[r²SCAN+U] Sr2CuO2(CO3) in No. 87: C–O nearest-neighbor distance = 1.28 Å, Cu–O nearest-neighbor distance = 1.96 Å, Sr–O nearest-neighbor distance = 2.50 Å
[r²SCAN] NaLaNb2O7 in No. 119: Nb–O nearest-neighbor distance = 1.78 Å, Na–O nearest-neighbor distance = 2.33 Å, La–O nearest-neighbor distance = 2.67 Å
[r²SCAN] NaMg2V3O10 in No. 2: V–O nearest-neighbor distance = 1.64 Å, Mg–O nearest-neighbor distance = 2.03 Å, Na–O nearest-neighbor distance = 2.39 Å
[r²SCAN] Ca12Cu6Al in No. 204: shortest Cu–Cu bond length = 2.37 Å, Ca–Cu nearest-neighbor distance = 2.93 Å, Ca–Al nearest-neighbor distance = 3.58 Å
[r²SCAN] ScTi2In in No. 40: shortest Ti–Ti bond length = 2.90 Å, Sc–In nearest-neighbor distance = 2.92 Å
[r²SCAN+rVV10] CsBaPuCl6 in No. 163: Pu–Cl nearest-neighbor distance = 2.73 Å, Ba–Cl nearest-neighbor distance = 3.06 Å, Cs–Cl nearest-neighbor distance = 3.42 Å
[r²SCAN+rVV10] Hg3In4Cl4 in Amm2: In–Cl nearest-neighbor distance = 2.86 Å, Hg–In nearest-neighbor distance = 3.23 Å
[r²SCAN] CaAu8 in No. 139: shortest Au–Au bond length = 2.87 Å, Ca–Au nearest-neighbor distance = 2.93 Å
[r²SCAN] Sc3Ir2Si4 in Pnma: Ir–Si nearest-neighbor distance = 2.35 Å, shortest Si–Si bond length = 2.40 Å, Sc–Si nearest-neighbor distance = 2.64 Å
[r²SCAN+rVV10] VTe4I in No. 2: shortest Te–Te bond length = 2.75 Å, V–Te nearest-neighbor distance = 2.75 Å, Te–I nearest-neighbor distance = 3.21 Å
[r²SCAN] Hg2OCl in C2/c: Hg–O nearest-neighbor distance = 2.03 Å, Hg–Cl nearest-neighbor distance = 2.60 Å
[r²SCAN+rVV10] C13H16O2 in C2: H–O nearest-neighbor distance = 0.98 Å, C–H nearest-neighbor distance = 1.08 Å, C–O nearest-neighbor distance = 1.22 Å, shortest C–C bond length = 1.39 Å
[r²SCAN] Cu2HgO3 in No. 59: Cu–O nearest-neighbor distance = 1.91 Å, Hg–O nearest-neighbor distance = 2.23 Å
[r²SCAN] LiBaPu2N4 in No. 63: Li–N nearest-neighbor distance = 1.98 Å, Pu–N nearest-neighbor distance = 2.22 Å, Ba–N nearest-neighbor distance = 2.81 Å
[r²SCAN] Sr2MnZn3Ge4 in No. 115: Zn–Ge nearest-neighbor distance = 2.51 Å, Mn–Ge nearest-neighbor distance = 2.61 Å, Sr–Zn nearest-neighbor distance = 3.32 Å
[r²SCAN] MoCrIr2 in No. 25: Cr–Ir nearest-neighbor distance = 2.66 Å, Mo–Ir nearest-neighbor distance = 2.67 Å
[r²SCAN+U+rVV10] K3AgMn2Br8 in No. 164: Mn–Br nearest-neighbor distance = 2.43 Å, Ag–Br nearest-neighbor distance = 2.80 Å, K–Br nearest-neighbor distance = 3.10 Å
[r²SCAN] ScZrPd in No. 99: Sc–Pd nearest-neighbor distance = 2.84 Å, Zr–Pd nearest-neighbor distance = 2.92 Å, shortest Zr–Zr bond length = 3.14 Å
[r²SCAN+rVV10] SbAsSe3 in No. 11: As–Se nearest-neighbor distance = 2.44 Å, Sb–Se nearest-neighbor distance = 2.57 Å
[r²SCAN] CaLa3Cu4 in P4/mmm: La–Cu nearest-neighbor distance = 3.12 Å, Ca–Cu nearest-neighbor distance = 3.15 Å
[r²SCAN] YbPd2SiP in I4mm: Si–P nearest-neighbor distance = 2.22 Å, Pd–Si nearest-neighbor distance = 2.43 Å, Yb–P nearest-neighbor distance = 3.07 Å
[r²SCAN] NbCuAuZn in No. 99: Cu–Zn nearest-neighbor distance = 2.51 Å, Nb–Cu nearest-neighbor distance = 2.73 Å, Au–Zn nearest-neighbor distance = 2.78 Å
[r²SCAN+rVV10] In2SnGeTe4 in No. 10: Ge–Te nearest-neighbor distance = 3.01 Å, In–Te nearest-neighbor distance = 3.06 Å, Sn–Te nearest-neighbor distance = 3.11 Å
[r²SCAN] Ta6W5Mo in No. 71: Ta–Mo nearest-neighbor distance = 2.79 Å, Ta–W nearest-neighbor distance = 2.79 Å